CoCu₄Al₅ intermetallic in C2/m, (100) face, 10.0 Å thin film by r²SCAN+rVV10 => theoretical band-gap energy 0.00 eV